Computed values

ωB97X-D3(BJ) run on gaseous CoF3, name: cobalt trifluoride finished: center-to-ligand Co-F separation = 1.722 Å, θ(F–Co–F) = 120 degrees
ωB97X-D3(BJ) run on gaseous CoF(NH2)⁺, quintet, cation of: amidofluorocobalt (remark: a ground state's spin is unsure) finished: distance between Co and F = 1.699 Å, distance between Co and N = 1.890 Å, fluorine–cobalt–nitrogen angle = 154 degrees
ωB97X-D3(BJ) run on gaseous CoF(OH)⁺, quintet, cation of: fluoro(hydroxo)cobalt finished: distance between Co and F = 1.676 Å, distance between Co and O = 1.666 Å, fluorine–cobalt–oxygen angle = 180 degrees
ωB97X-D3(BJ) run on gaseous CoF(CO)3, name: tricarbonylfluorocobalt (remark: a ground state's spin is unsure) finished: distance between Co and F = 1.804 Å, center-to-ligand Co-C separation = 1.917 Å, θ(C–Co–C) = 99 degrees, smallest angle subtended at cobalt by its carbon and fluorine neighbours = 118 degrees, maximum C-Co-F angle = 119 degrees
ωB97X-D3(BJ) run on gaseous CoF3⁺, sextet, cation of: cobalt trifluoride (remark: a ground state's spin is unsure) finished: center-to-ligand Co-F separation = 1.681 Å, θ(F–Co–F) = 120 degrees